Computed values

With r2SCAN+D3(BJ)-ATM, we obtain for Ga3AlPSb3 in R3m, no. 160 a density of states within about 0.2 eV of the Fermi level of 0.030 states/eV per atom.
Calculations on La2Zn3Al in Cm, no. 8 with r2SCAN meta-GGA yield a volume of 22.6 Å³/atom.